Simulation summary

Task: estimate the DFT (PBEsol) result for Ba₂PdPtH₈ (C2/m, No. 12).
Answer: static dielectric constant κ 12.2

Q: What does DFT (PBEsol) give for KCd₂InTe₂Se₂ (Fmm2, No. 42)?
A: The E_form is -0.54 eV/atom.